Crystal	Symmetry	Case	Method	Result
InMgTiCl6	P312	-	optB86b-vdW	largest spin moment on one atom 0.867 μB
Rb2CoF4	I4/mmm	spins ferromagnetic	r²SCAN	largest spin moment on one atom 2.749 μB
F<sub>6</sub>NiScTl	P312, #149	-	DD-RSH-CAM	largest spin moment on one atom 1.869 μB
CdCl<sub>6</sub>MnNa<sub>2</sub>	R3, #146	-	LDA	largest spin moment on one atom 4.226 μB; magnetocrystalline anisotropy (positive for an easy axis) -0.003 meV/atom; magnetocrystalline anisotropy per volume (positive for an easy axis) -0.019 MJ/m³; orbital moment of the most magnetic element 0.006 μB
FeO<sub>6</sub>Sc<sub>3</sub>	Cmc2<sub>1</sub>, #36	AFM, alternating (001) planes	PBEsol	largest spin moment on one atom 3.728 μB; energy relative to the ferromagnetic start -28.90 meV per Fe atom
gadolinium trifluoride (GdF<sub>3</sub>)	P6<sub>3</sub>/mmc, #194	-	PBEsol+U+D3(BJ)-ATM	largest spin moment on one atom 6.857 μB
S<sub>2</sub>Se<sub>4</sub>V<sub>2</sub>W	P3m1, #156	[11-20]–[1-100] shear strain: +4.5%	r2SCAN+rVV10	largest spin moment on one atom 1.088 μB
AuCoNa<sub>2</sub>O<sub>4</sub>	Pm, #6	P = 2 GPa	DD-r2SCANH	largest spin moment on one atom 1.829 μB